Computed values

| compound | symmetry | theory | remark | energy of mixing from InP and AlP in the F-43m structure [meV/atom] |
|---|---|---|---|---|
| cubic AlIn3P4 | P-43m, no. 215 | PBE+D3 | doubtful: it includes the strain energy of another functional's geometry | -27.82 |